Calculated properties

When the reaction N-AlMe2* + NH2 → N-AlMe(NH2)* + Me (ligand's substitution by a radical; following N-H* + AlMe3 → N-AlMe2* + CH4; the grafted Al is bonded to one N and one NH2 of the surface) on NH<sub>2</sub>- and H-covered AlN(10-10), each outermost Al bearing one NH<sub>2</sub> and each outermost N one H (periodic surface cell, 0.93 nm²) is calculated with r2SCAN+rVV10, the Al-N distance at the transition state (a bond that the reaction forms) is 1.90 Å, the Al-C distance at the transition state (a bond that the reaction breaks) is 2.81 Å and the lower bound on the transition state's imaginary frequency is 194 cm-1.